Calculated properties

We ran r²SCAN+rVV10 on BaAg2Se2 in P-3m1 and found that its net magnetization is 0.00 μ_B/atom.
When Mn4SnSb3 in P-6m2 is calculated with r2SCAN, the net magnetization is 1.81 μ_B/atom.
We ran derived from G₀W₀@HSE06 on HgBeTe2 in I-42d and found that its G₀W₀ quasiparticle gap opening relative to HSE06 is 0.31 eV.
When C6H2N2TeBr2 in P21/c is calculated with r2SCAN, the net magnetization is 0.00 μ_B/atom.
When ScHf2N3(10-12) surface in P-3m1 is calculated with r2SCAN, the WF is 1.93 eV.
When PbAl2O4 in Ama2 is calculated with r2SCAN, the bulk elastic modulus is 74 GPa.
We ran r²SCAN+U on TlNiP3O9 in R3 and found that its shear modulus μ is 34 GPa and its tensile modulus is 82 GPa.
When ZrNb2O6 in P42/mnm is calculated with r2SCAN, the mean atomic volume is 12.2 Å³/atom.
We ran r2SCAN on ZnBe2Se3 in Cc and found that its theoretical bandgap energy is 3.12 eV.
When MgZn2O3 in Imm2 is calculated with r²SCAN+rVV10, the bulk elastic modulus is 144 GPa.
We ran r2SCAN on MgPd3P2(201) surface in C2/m and found that its γ_surf is 0.86 J m-2.
We ran r²SCAN+rVV10 on Pb3SnTe4(01-15) surface in R-3m and found that its γ_surf is 0.38 J m-2.
When MoPt2-type VPt2 is calculated with r2SCAN, the maximum local moment m_max is 1.10 μ_B, the μ_0M is 0.00 T, the absolute spin polarisation at the Fermi level is 0.00 % and the min(E_non-FM) − E_FM is -49 meV per magnetic atom.
We ran r2SCAN on benitoite-type BaSi4O9 and found that its mean atomic volume is 12.3 Å³/atom.
We ran r2SCAN on Ta3V2B6 in Cmmm and found that its ΔH_f is -0.86 eV per atom.
When Sr2La2CoW2O12 in R-3m is calculated with DFT (HSE06), the HSE06 band gap before the G0W0 quasiparticle correction is 2.94 eV.